First-principles data

We ran LAK ΔSCF on r²SCAN geometries on the O atom (of those within 4 Å) whose 1s level changes most at an O vacancy (charge +2) in In-Ga-O in the amorphous phase (In:Ga at. ratio 1:5) (remark: not checked against measurements; a learned potential made the glass; without the cell's charged background, about 0.2 eV higher per unit of positive charge; some sites aren't minima in HSE06; most sites include a lasting rearrangement of the glass) and found that its core-level O 1s binding-energy shift (relative to its element's mean in the defect-free film, mean over 38 sites) is 0.43 eV, its core-level O 1s binding-energy shift (relative to its element's mean in the defect-free film, lowest of 38 sites) is -1.08 eV, its core-level O 1s binding-energy shift (relative to its element's mean in the defect-free film, highest of 38 sites) is 1.35 eV, its core-level O 1s binding-energy shift (relative to its element's mean in the defect-free film, mean over the 4 sites where it's bonded to 2 Ga) is -0.85 eV, its core-level O 1s binding-energy shift (relative to its element's mean in the defect-free film, mean over the 20 sites where it's bonded to 3 Ga) is 0.79 eV and its core-level O 1s binding-energy shift (relative to its element's mean in the defect-free film, mean over the 4 sites where it's bonded to 2 In and 2 Ga) is 0.67 eV. When an O atom (bonded to 2 Si at 1.57 to 1.59 Å with an angle of 161°; 2.3 Å from the defect's centre; 0.2 Å into the amorphous HfO2 from the SiO2/HfO2 interface nearest the channel's lower face) at interstitial H (charge -1; 0.3 Å into the amorphous HfO2 from the SiO2/HfO2 interface nearest the channel's lower face) in a stack of HfO2-on-SiO2 dielectric stack on the (110) surface of silicon is calculated with HSE06 ΔSCF (remark: atoms' shifts narrowly missed their lab check; one small model of the interface; includes this model's interface dipole), the core-level O 1s binding-energy shift (relative to the mean line inside the amorphous SiO2 on the channel's upper face without the defect) is -0.98 eV.